DFT results

DFT-PBE run on Pt₂NiCu₃ (space group P3̄m1), +2% biaxial strain in the (0001) plane, other dimensions held finished: density of states within about 0.2 eV of the Fermi energy = 0.872 states/eV per atom, electron spin polarization in an energy window around EF = -50.87 %, largest on-site spin moment = 0.758 μ_B, elastic strain energy = 12.80 meV per atom, direction-averaged in-plane stress σip (positive for tension) = 7.464 GPa
DFT (LDA) run on InSn (space group P63/mmc) finished: density of states within about 0.2 eV of the Fermi energy = 0.493 states/eV per atom, average Fermi velocity = 10.51 10⁵ m/s